We ran r2SCAN shifted to the HSE06 gap on Sr2InIrO6 [C2/m] and found that its refractive index (589 nm, 41° from c) is 1.80, its index of refraction at 30° to the a-axis for a wavelength of 589 nm is 2.20 and its refractive index at 589 nm for light polarized at 30° to b is 2.42.
When rhombohedral RbLi₆SbO₆ [R3̄m] is calculated with r2SCAN shifted to the HSE06 gap, the refractive index for 589 nm light polarised normal to the c axis is 1.76 and the real part of the refractive index for E ∥ c at 589 nm is 1.73.